- hafnium zirconium niobium nitride (HfZr₂NbN₄) (space group P4/mmm), Zr-site Bi (Bi_Zr), 1 in 8: AM05 DOS within ~0.4 eV of EF 0.349 states/eV per atom
- VCo3 (space group Pm-3m), Hf substituting for V, 25% Hf: r2SCAN+SOC DOS within ~0.4 eV of EF 0.920 states/eV per atom
- C₅Ge₂Si₃, two-dimensional structure: PBEsol (remark: doubtful) electron work function 4.46 eV
- tantalum tungsten molybdenum phosphide (TaW₂MoP₄) (space group P6̄m2), P-site Cl (Cl_P) (next to 3 Ta and 3 W), 1 in 16: PBEsol DOS within ~0.4 eV of EF 0.450 states/eV per atom